Calculated properties

We ran r2SCAN+rVV10 on a vacuum-separated Hf0.5Zr0.5O2 (101) slab containing 5 cation planes and constructed from the tetragonal structure (space group P42/nmc) (indexed with a = 3.6 Å, b = 3.6 Å, c = 5.2 Å, alternating Hf/Zr layers, coverage of 1 HCl per 45 Å² surface cell on each side) (remark: not checked against measurements; the bare film is only metastable) and found that its [E(slab + n HCl) − E(bare slab) − n E(HCl)]/n is -2.151 eV.